According to r²SCAN ΔSCF on r²SCAN+rVV10 geometries, a surface Cu atom (bonded to 8 Cu, and to 2 O of the adsorbate; level with the adsorbate-free surface's top heavy atom) beside reacted H2O2 (split into 2 × OH (on Cu)) on uncovered (100) face of copper (coverage = 0.99/nm2) (remark: other products may be lower) has an E_B(Cu 2p3/2) (E_F = 0, calibrated to one experimental line) of 932.30 eV, a Cu 2p3/2 core-level shift with respect to the substrate line of -0.50 eV, an initial-state contribution to the Cu 2p3/2 core-level shift relative to the substrate peak of -0.80 eV and a Cu 2p3/2 final-state shift vs. the substrate line of 0.30 eV.